Calculated properties

- CsCaSbBr6 [P312]: HSE06 hybrid DFT energy of formation -1.5 eV/atom
- hexagonal Gd2O3 [P-3m1], (11-20) surface, 5.6 Å film: EV93 electron affinity 1.6 eV; vs measured: Gd2O3 (Ia-3): electron affinity 2.5 eV
- Fe2 P2 U1 [No. 139], Ru_{Fe}, 1 of 10 replaced: DFT (PBEsol) substitution energy 0.5 eV
- Rh5 Sn1 [No. 12]: vdW-DF-cx (remark: doubtful: it includes the strain energy of another functional's geometry) energy of formation -0.1 eV/atom
- Sc6Sn2O [Fm-3m]: DFT (PBEsol) Poisson's ratio (Hill average) 0.322, longitudinal speed of sound in a polycrystal 5.190 km/s, transverse speed of sound in a polycrystal 2.659 km/s, elastic Debye temperature 330.6 K
- Pt7Ag5 [C2/m], (001) surface, 20.6 Å film: v2-sregTM density of states within about 0.2 eV of the Fermi level 0.634 states/eV per atom
- Ga1 Ir2 Ti8 (001) surface [No. 12], film 11.9 angstroms in thickness: r2SCAN meta-GGA mean distance to the nearest neighbour 2.560 Å, distance between the film's outermost nuclei 11.20 Å, shortest distance between two atoms 2.388 Å
- Al1 In3 N3 P1 [No. 8]: HSE06 hybrid DFT calculated band gap 1.0 eV
- Al2 Ni1 Tb1 (001) surface [No. 63], film 10.3 angstroms in thickness: DFT (PBEsol) net moment 1.5 μB/atom
- Al3 Pd1 Si2 Y3 (10-10) surface [No. 189], film 11.8 angstroms in thickness: r2SCAN meta-GGA density of states within about 0.2 eV of the Fermi level 0.261 states/eV per atom
- B2 Ba2 Ca1 S6 (100) surface [No. 12], film 14.9 angstroms in thickness: HSE06 hybrid DFT surface energy 0.5 J/m2
- Nb4 Rh1 Ta3 (110) surface [No. 123], film 4.6 angstroms in thickness: HISS calculated band gap 0.0 eV
- C1 Hf1 N2 Zr2 (001) surface [No. 139], film 13.8 angstroms in thickness: DFT (PBEsol) (remark: doubtful) work function 2.4 eV
- Bi1 Nb2 Pd9 [No. 123], neutral Pd_{Nb}, 24-atom simulation cell, with respect to the elemental phases: PET-OMat-S (machine-learned potential) defect formation energy 0.4 eV
- TlF (thallium(I) fluoride), (010)-oriented slab, approximately 9 Å thick: HSE06 hybrid DFT calculated smallest direct gap 4.375 eV
- In5 Rh2 (110) surface [No. 12], film 11.1 angstroms in thickness: BEEF-vdW (remark: doubtful: it includes the strain energy of another functional's geometry) surface energy 0.9 J/m2